Computed values

At the TASK on r²SCAN geometries level, InP (space group F-43m) doped with 3.1×10²⁰ cm⁻³ Se occupying 1.56% of the P sublattice (neutral dopants in a periodic supercell, lattice constants fixed at the undoped r2SCAN+rVV10 values, without SOC) (remark: the same calculation in HSE06 missed its lab check; the sampled k-points may miss some valleys) shows a Fermi energy referenced to the VBM of 2.442 eV, an optical band gap widening of 0.700 eV, an electron Drude effective mass of 0.271 mₑ and an unscreened Drude plasma energy of 1.25 eV.
According to HSE06 on r²SCAN geometries, GaN:O (P63mc, [O] = 2.7×10²¹ cm⁻³, 6.25% of N sites) (periodically repeated neutral dopants, lattice constants fixed at the undoped r2SCAN values, no SOC) (remark: this method missed its lab check; the Fermi level is uncertain) has a Fermi energy referenced to the VBM of 4.557 eV and an optical band gap widening of 1.697 eV.
At the LAK on r²SCAN geometries level, P-doped Si3Ge (P-4m2, 3.12% of Ge sites substituted, 3.8×10²⁰ cm⁻³) (periodically doped ordered alloy, neutral impurities, r2SCAN cell parameters from before doping, excluding SOC) (remark: the same calculation in HSE06 missed its lab check; the sampled k-points may miss some valleys) shows a Fermi energy referenced to the VBM of 1.149 eV, an electron Drude effective mass of 0.450 mₑ and an unscreened Drude plasma energy of 1.08 eV.
According to TASK on r²SCAN geometries, Ge-doped β-Ga2O3 (C2/m, 2.5% of Ga sites substituted, 9.5×10²⁰ cm⁻³) (dopants: neutral and periodic, site neighbors: 4 O, lattice: undoped r2SCAN, site symmetry: m, SOC: off) (remark: the same calculation in HSE06 missed its lab check; another form is close in energy, and other methods may prefer it) has a Fermi energy referenced to the VBM of 4.910 eV, an optical band gap widening of 0.862 eV, an electron Drude effective mass of 0.441 mₑ and an unscreened Drude plasma energy of 1.72 eV.
At the r2SCAN meta-GGA level, 3C-SiC (F-43m) with As on 0.926% of the C sites (4.5×10²⁰ cm⁻³) (periodic array of neutral dopants, at the undoped r2SCAN lattice, no spin-orbit coupling) (remark: the same calculation in HSE06 missed its lab check) shows a Fermi energy referenced to the VBM of 1.955 eV, an electron Drude effective mass of 0.326 mₑ and an unscreened Drude plasma energy of 1.38 eV.
At the LAK on r²SCAN geometries level, SnO2 (P42/mnm) with As on 6.25% of the Sn sites (1.7×10²¹ cm⁻³) (periodic array of neutral dopants, at the undoped r2SCAN lattice, no spin-orbit coupling) (remark: the same calculation in HSE06 missed its lab check; the Fermi level is uncertain) shows a Fermi energy referenced to the VBM of 2.985 eV and an optical band gap widening of 1.032 eV.
According to r2SCAN meta-GGA, silicon-doped P6₃mc GaN with 2.08% substitution on the gallium sublattice (9.2×10²⁰ dopant atoms/cm³) (periodically repeated neutral dopants, lattice constants fixed at the undoped r2SCAN values, no SOC) (remark: the same calculation in HSE06 missed its lab check) has a Fermi energy referenced to the VBM of 3.484 eV, an optical band gap widening of 1.315 eV, an electron Drude effective mass of 0.423 mₑ and an unscreened Drude plasma energy of 1.73 eV.